PBEsol ΔSCF on r2SCAN+rVV10 geometries gives a surface Ni atom (bonded to 4 Si, and to C and Zn of the adsorbate; 0.3 Å above the adsorbate-free surface's top heavy atom) beside intact adsorbed ZnEt2 on NiSi(010) (clean surface, Pnma indexing, b = shortest axis) (at a coverage of 0.44/nm²) (remark: its lab check passed, but had no case like this; the thin slab distorts; the surface is metastable, as it has a lower form; its calibration, in a metal, may not carry over; at best metastable, as a reacted form is lower) a binding energy of the Ni 2p3/2 photoemission line (zero at the Fermi level, calibrated using one measured line) of 853.06 eV.